compound	symmetry	system	theory	remark	result
Zn2Mg2Se3Te	C2	-	PET-OMAD-S (machine-learned potential)	-	heat of formation -0.84 eV/atom
HgMg3S2Se2	R3m	-	PBEsol	-	computed minimum vertical band gap 1.115 eV
PdAl6 intermetallic	P4/mmm	-	HSE12s+SOC	-	cell volume per atom 16.8 Å^3/atom
Rb3CrTe4	I-43m	-1.5% biaxial strain in the (001) plane	HSE12s	-	maximum site-projected spin moment 3.266 Bohr magnetons
RhCo7 intermetallic	P-6m2	-	r²SCAN+rVV10	-	average DOS within approximately ±0.2 eV of the Fermi level 0.777 states/eV per atom; degree of spin polarisation around E_F -63.02 %; maximum site-projected spin moment 1.933 Bohr magnetons
2H delafossite silver aluminium oxide	-	sheared by +4.5% between the [0001] and [11-20] axes	GLLB-SC	doubtful	hole effective mass (harmonic mean over directions) 6.534 m0
K2MgCoH6	P-3m1	at 7.5 GPa	GAM	-	cell volume per atom 11.5 Å^3/atom
Ag2BeGeSe4	Aem2	-	MACE-MPA-0 (machine-learned potential)	-	cell volume per atom 24.0 Å^3/atom
chromium gallium carbide Cr3GaC2	P63/mmc	+1% [11-20] uniaxial strain	HSE06	-	average DOS within approximately ±0.4 eV of the Fermi level 0.278 states/eV per atom; degree of spin polarisation around E_F 24.60 %; maximum site-projected spin moment 2.181 Bohr magnetons
phenacite-type trigermanium tetranitride	-	(11-20) plane strained biaxially by +3%	TASK	-	computed electronic band gap 3.01 eV
NbTiSe2Te2	P3m1	-	BEEF-vdW	-	heat of formation -0.74 eV/atom
ordered CdSe0.375Te0.625	P3m1	-	WC	-	computed electronic band gap 0.25 eV
CoNi3Au3In3 intermetallic	P3m1	-	r²SCAN	-	cell volume per atom 16.8 Å^3/atom
potassium mercury phosphide K4HgP2	R-3m	(11-20) plane strained biaxially by +0.5%	HSE06@PBE	-	computed minimum vertical band gap 1.629 eV
CoNi2Sn8 intermetallic	P-1	-	r²SCAN	-	heat of formation 0.05 eV/atom
Mg4CdS2Se3	I-4m2	-	r²SCAN	-	Voigt–Reuss–Hill shear modulus 18.30 GPa; polycrystalline Young's modulus (Hill) 49.38 GPa; elastic stiffness constant C11 85.70 GPa; elastic stiffness constant C12 31.73 GPa; elastic stiffness constant C13 47.89 GPa
TiNiAl2	P4/mmm	-	r²SCAN	-	heat of formation -0.59 eV/atom
Y3CuAg2Sn3 intermetallic	P-62m	-	r²SCAN	-	cell volume per atom 22.7 Å^3/atom
CdLi2SiS2Te2	C2	-	PBEsol	-	heat of formation -0.72 eV/atom
vanadium telluride VTe5	Cmcm	-	HSE06	-	average DOS within approximately ±0.4 eV of the Fermi level 0.194 states/eV per atom; degree of spin polarisation around E_F 54.92 %; maximum site-projected spin moment 1.835 Bohr magnetons
GaNaCl3Br	Cm	-3.6% axial strain along [010] at fixed cross-section	PBEsol	-	computed minimum vertical band gap 3.652 eV
InAlGa2Cu4Pd4Sc4	I-42m	-	PET-OMAD-S (machine-learned potential)	-	Voigt–Reuss–Hill shear modulus 36.08 GPa; polycrystalline Young's modulus (Hill) 98.16 GPa; elastic stiffness constant C11 145.6 GPa; elastic stiffness constant C12 102.0 GPa; elastic stiffness constant C13 104.2 GPa; elastic stiffness constant C33 142.0 GPa
VCr7 intermetallic	I4/mmm	-	SevenNet-l3i5 (machine-learned potential)	without LO-TO splitting	maximum zone-center phonon frequency (no LO-TO splitting) 338 cm^-1
NbSn4 intermetallic	I-42m	-	PET-OMat-S (machine-learned potential)	-	elastic stiffness constant C44 36.02 GPa; highest Γ-point phonon frequency of the simulation cell 226.9 cm^-1; ν_H 0.317; polycrystalline longitudinal sound velocity 3.727 km s⁻¹; transverse wave speed c_T in a polycrystalline solid 1.930 km s⁻¹; Debye characteristic temperature from elastic data 217.1 K
chromium ditelluride	-	2D slab	LDA	-	work function Φ 5.14 eV
Ir4Rh2NiAl7 intermetallic	C2/m	-	HSE06	-	cell volume per atom 13.1 Å^3/atom
Ga3Al2P4Bi	R3m	-	optPBE-vdW	-	average DOS within approximately ±0.2 eV of the Fermi level 0.146 states/eV per atom
ordered ZrS0.2Se1.8	P3m1	at 3 gigapascals	r²SCAN+rVV10	-	cell volume per atom 23.6 Å^3/atom
Hg3Mg2Se4Te	Imm2	-	HSE06	-	heat of formation -0.70 eV/atom
MgCaSTe	Amm2	-	PBEsol	-	heat of formation -1.37 eV/atom
Al4InSb2As3	I-4m2	-	r²SCAN+SOC	-	heat of formation -0.41 eV/atom
CoAg2	I4/mmm	-	LDA (VWN)	-	magnetic moment 0.55 μB/atom